{"formula": "bulk AlSb (F-43m) in which 3.12% of the antimony sites are occupied by oxygen (impurity density 5.4×10²⁰ cm⁻³)", "case": "periodic array of neutral dopants, at the undoped r2SCAN+rVV10 lattice, site symmetry 3m", "xc": "r²SCAN", "remark": "not checked against measurements", "mean normal strain (εxx + εyy + εzz)/3 on freeing the cell [%]": -0.651, "ratio of linear lattice strain to dopant concentration, ε/N [Å³]": -12.17, "theoretical energy gap change attributable purely to doping-induced lattice strain [eV]": -0.027}
{"formula": "interstitial O near the interfaces of Hf0.5Zr0.5O2 on an interfacial SiO2 layer on Si(001)", "case": "1.5 Å into the amorphous SiO2 from interface 2, the first interface of SiO2 with Hf0.5Zr0.5O2, bonded to 1 O + 1 Si at charge 0, bonded to 2 Si at charge -2, Fermi level at the VBM of Si, against O2 molecules", "xc": "HSE", "remark": "one site in one model; not converged with the cell's size; not checked against measurements", "E_f (q = -2) [eV]": 0.03}